First-principles data

With SCAN, we obtain for AlBNAs in R3m an electron band mass of 0.35 m_e.
Calculations on cadmium mercury zinc sulfide (CdHgZn₂S₄) in Cm ((100) in-plane biaxial strain of -3%, no out-of-plane cell relaxation) with AM05 yield an electron band mass of 0.13 m_e.
Calculations on GeSiP₂O in Cc with DFT (r2SCAN) yield an electron band mass of 0.40 m_e.
Calculations on InGa₃P₂As₂ in Pmm2 (-0.5% equibiaxial strain in (001)) with GLLB-SC yield an electron band mass of 0.08 m_e.
With DFT (r2SCAN), we obtain for calcium cadmium fluoride (CaCdF₄) in Cmmm an electron band mass of 0.57 m_e.
With GLLB-SC, we obtain for barium strontium hafnium oxide (BaSrHf₂O₆) in P4/mmm (-1% equibiaxial strain in (100)) an electron band mass of 0.55 m_e.
With DFT (PBE), we obtain for lanthanum bismuth aluminum oxide (LaBiAl₂O₆) in P4/nbm an electron band mass of 0.60 m_e.
Calculations on zinc zirconium titanium oxide (Zn₂ZrTiO₆) in C2/m with DFT (PBEsol) yield an electron band mass of 1.14 m_e.
Calculations on Li₂In₂SiGe₃O₁₂ in P1 with revTPSS yield an electron band mass of 0.35 m_e.
With LAK, we obtain for bismuth manganese vanadium oxide (BiMn₂VO₇) in Cm (-2% equibiaxial strain in (001)) an electron band mass of 1.43 m_e.
Calculations on cesium copper chloride (CsCu₂Cl₃) in Cmcm with GLLB-SC yield an electron band mass of 0.49 m_e.
Calculations on a two-dimensional structure of molybdenum oxide (MoO₃) with GLLB-SC yield an electron band mass of 0.64 m_e.